Calculated properties

Task: estimate the MACE-MPA-0 (machine-learned potential) result for the (10-10) face of K2Mg2Si2O7 in P-31m, No. 162 (13.2 Å film).
Answer: E_surf 0.6 J/m²